Sb2SiS5 (C2/c) was studied in r2SCAN+rVV10, where its E_f equals -0.42 eV/atom.
Zn4Te3Se (P-43m, #215) was studied in DFT-r2SCAN, where its mean atomic volume equals 27.1 A^3/atom.